{"compound": "Cs2SnBr3I3", "space_group": "Fmm2", "method": "PET-OMat-S (machine-learned potential)", "formation energy per atom [eV/atom]": -1.2}
{"compound": "SnSi₃O₈", "space_group": "#44", "method": "SevenNet-l3i5 (machine-learned potential)", "average volume per atom [Å^3/atom]": 9}
{"compound": "willemite-II Si₃N₄", "system": "at 12 GPa", "method": "PBE0@PBE", "calculated band-gap energy [eV]": 6.3, "measured": "Si3N4 (amorphous) at ambient pressure: band gap = 5.0 eV (stoichiometric)"}
{"compound": "ZrSi₃O₈", "space_group": "#143", "system": "+1.6% uniaxial strain along [0001]", "method": "r2SCAN", "calculated band-gap energy [eV]": 5.5}
{"compound": "antiperovskite Ag₃SI", "space_group": "#221", "method": "vdW-DF2", "calculated minimum direct energy gap [eV]": 1.333, "measured": "Ag3SI (α, Im-3m): optical gap = 1.47 eV (298 K, quenched, photoacoustic spectroscopy)"}
{"compound": "Sn3Si", "space_group": "R3m", "method": "TPSS", "density of states N(E) averaged over approximately EF ± 0.2 eV [states/eV per atom]": 0.064}
{"compound": "CaPbSn₂O₆ (calcium lead tin oxide)", "space_group": "#121", "method": "MACE-MPA-0 (machine-learned potential)", "average volume per atom [Å^3/atom]": 13}
{"compound": "W3MoTe8", "space_group": "Pm", "method": "rSCAN", "density of states N(E) averaged over approximately EF ± 0.4 eV [states/eV per atom]": 0.270}